Compound; Space group; Case; Theory; Result
GeHgSe2; R3m; -; DFT (LDA); minimum optical phonon frequency ω_min at the Γ point (imaginary modes negative) 39.08 cm^-1
Co3Si; P6_3/mmc; uniaxial strain ∥ [0001]: -1.2%; DFT-r2SCAN; minimum optical phonon frequency ω_min at the Γ point (imaginary modes negative) 42.47 cm^-1
Pb2Zn2S3Te; Pm; on the lattice of Pb2Cd2S3Te; DFT-r2SCAN; minimum optical phonon frequency ω_min at the Γ point (imaginary modes negative) 32.30 cm^-1
CdAlSiN3; P2_1; (100) plane strained biaxially by -1.5%; HSEsol; minimum optical phonon frequency ω_min at the Γ point (imaginary modes negative) 119.6 cm^-1
In2GaAl2Sb5; R3m; -; PET-MAD-S 1.6 (machine-learned potential); "minimum optical phonon frequency ω_min at the Γ point (imaginary modes negative) 28.11 cm^-1; Tr(κL)/3 at 300 K 13.71 W/m-K; phonon thermal conductivity κph in the plane normal to c at 300 K 15.90 W/m-K; c-axis κ_lat at 300 K 9.324 W/m-K; average κL at 300 K (isotopically pure) 13.86 W/m-K"
PbS2; Pnnm; -; DFT-PBEsol; minimum optical phonon frequency ω_min at the Γ point (imaginary modes negative) -48.65 cm^-1
CsCdInBr2Cl4; C2; on the lattice of CsZnInBr2Cl4; DFT-r2SCAN; "minimum optical phonon frequency ω_min at the Γ point (imaginary modes negative) 36.22 cm^-1; average high-frequency dielectric constant 2.824; long-wavelength index of refraction (isotropic average) 1.681"
SnSi2Ge2; Cm; at 1 GPa; DFT-PBEsol; minimum optical phonon frequency ω_min at the Γ point (imaginary modes negative) 51.05 cm^-1
HfZrV2Ge2; I4mm; -; DFT-HSE06; minimum optical phonon frequency ω_min at the Γ point (imaginary modes negative) 116.0 cm^-1
NaYAs2O7; C2; uniaxial strain ∥ [100]: +1%; DFT-r2SCAN; "minimum optical phonon frequency ω_min at the Γ point (imaginary modes negative) -25.23 cm^-1; average high-frequency dielectric constant 2.892; long-wavelength index of refraction (isotropic average) 1.701"
Zr2SSeTe2; P3m1; (0001) plane strained biaxially by -1%; r2SCAN+rVV10; minimum optical phonon frequency ω_min at the Γ point (imaginary modes negative) 23.84 cm^-1
HfMoSi2C4; P3m1; (0001) plane strained biaxially by +2%, remaining dimensions unchanged; DFT-PBEsol; minimum optical phonon frequency ω_min at the Γ point (imaginary modes negative) 44.41 cm^-1
MgRh2In; Fm-3m; -; HSEsol; minimum optical phonon frequency ω_min at the Γ point (imaginary modes negative) 182.0 cm^-1
2H-WSe2; P63/mmc; +1.5% shear strain between [11-20] and [0001]; r2SCAN+D3(BJ); minimum optical phonon frequency ω_min at the Γ point (imaginary modes negative) 21.93 cm^-1
WHf3S8; P-6m2; -; r2SCAN+D3(BJ); minimum optical phonon frequency ω_min at the Γ point (imaginary modes negative) 13.43 cm^-1
CsSbCl6; R-3; -; DFT-PBEsol; minimum optical phonon frequency ω_min at the Γ point (imaginary modes negative) 33.73 cm^-1